Relaxed structures from a DFT study of the aqueous cleavage of the Si-O bond of Si(OH)3-OB(OH)3⁻ (a cluster model of borosilicate glass) by two HF; 3 further explicit waters, its parts already together

They can include metastable forms and fragments. Learned potentials proposed many of the starting structures.

The reactants' complex (1 B, 2 F, 14 H, 10 O and 1 Si atoms, charge -1, singlet), relaxed in B3LYP-D4 in a continuum of water:
28
pbc="F F F"
O -0.266 0.631 -2.84
B -0.292 1.08 -1.475
O -0.273 2.496 -1.238
O -1.697 0.57 -0.869
O 0.763 0.451 -0.698
Si 1.652 -0.89 -0.968
O 0.7 -2.135 -1.443
O 2.815 -0.685 -2.109
O 2.51 -1.223 0.379
F -1.593 -1.789 1.849
F -1.744 -1.993 -0.445
O 1.011 -1.134 2.637
O -1.916 1.04 1.707
O 0.787 1.523 1.836
H -0.917 1.088 -3.389
H -0.934 2.962 -1.768
H -1.814 0.847 0.098
H -0.223 -2.159 -1.092
H 2.52 -0.525 -3.017
H 1.997 -1.266 1.229
H -1.77 -0.426 -0.844
H 0.112 -1.436 2.396
H 0.956 -0.155 2.58
H -0.994 1.34 1.887
H -1.664 -1.908 0.795
H -1.91 0.095 1.959
H 1.286 2.346 1.951
H 0.898 1.255 0.893

The products' complex (1 B, 2 F, 14 H, 10 O and 1 Si atoms, charge -1, singlet), relaxed in B3LYP-D4 in a continuum of water:
28
pbc="F F F"
O 0.41 0.888 -2.99
B 0.445 0.219 -1.702
O -0.723 -0.602 -1.435
O 1.62 -0.608 -1.474
O 0.504 1.418 -0.693
Si -0.908 -0.882 2.197
O -1.496 0.611 2.396
O -1.377 -1.651 0.854
O 0.717 -0.893 2.366
F -1.522 -1.736 3.422
F -1.625 2.115 0.352
O 2.06 -2.275 0.588
O 2.07 1.302 1.414
O -3.054 0.923 -1.502
H 0.245 0.246 -3.695
H -1.553 -0.11 -1.619
H 2.425 -0.186 -1.805
H -1.561 1.226 1.599
H -1.082 -1.268 -0.035
H 1.227 -1.506 1.751
H 1.153 1.321 0.07
H -0.393 1.724 -0.289
H 1.892 -1.689 -0.2
H 1.661 -3.128 0.363
H 2.975 1.011 1.226
H 1.651 0.545 1.889
H -3.16 1.529 -2.25
H -2.601 1.457 -0.798

An intermediate (1 B, 2 F, 14 H, 10 O and 1 Si atoms, charge -1, singlet), relaxed in B3LYP-D4 in a continuum of water:
28
pbc="F F F"
O -0.854 0.309 -2.3
B -0.837 -0.417 -1.04
O -0.254 -1.782 -1.222
O -2.156 -0.495 -0.445
O 0.04 0.303 -0.041
Si 0.934 1.975 0.152
O 0.36 2.473 -1.316
O 2.331 1.032 0.231
O 0.068 2.262 1.542
F 1.819 3.41 0.364
F -0.607 -3.282 0.565
O 2.424 -1.298 -1.254
O -2.112 0.528 2.077
O 0.094 -1.204 2.202
H -0.204 -0.042 -2.926
H -0.457 -2.595 -0.272
H -2.82 -0.86 -1.046
H -0.153 1.785 -1.804
H 3.14 1.548 0.359
H -0.692 1.671 1.725
H -0.74 -0.763 2.461
H -0.186 -2.042 1.773
H 2.432 -0.449 -0.748
H 2.811 -1.083 -2.116
H -2.959 0.799 2.46
H -2.312 0.176 1.174
H 0.158 -0.258 0.773
H 0.731 -1.701 -1.328

An intermediate (1 B, 2 F, 14 H, 10 O and 1 Si atoms, charge -1, singlet), relaxed in B3LYP-D4 in a continuum of water:
28
pbc="F F F"
O 0.128 2.595 0.122
B 0.226 1.351 -0.664
O 0.313 1.64 -2.066
O 1.648 0.726 -0.249
O -0.802 0.471 -0.239
Si -1.395 -1.019 -0.6
O -2.778 -1.17 -1.541
O -0.52 -2.397 -0.197
O -2.299 -1.063 0.885
F -0.603 2.592 2.401
F -0.447 -1.015 -2.211
O -0.881 -0.12 2.978
O 1.627 -0.487 2.057
O 2.227 -1.149 -2.03
H 0.846 3.22 -0.054
H 0.074 0.834 -2.553
H 1.964 0.042 -0.912
H -2.584 -1.218 -2.488
H 0.088 -2.694 -0.888
H -2.773 -1.891 1.036
H 1.642 0.276 0.661
H -1.429 -0.479 2.228
H -0.893 0.849 2.85
H 2.228 -0.079 2.698
H -0.272 2.588 1.42
H 0.714 -0.387 2.447
H 1.275 -1.205 -2.275
H 2.678 -0.815 -2.82
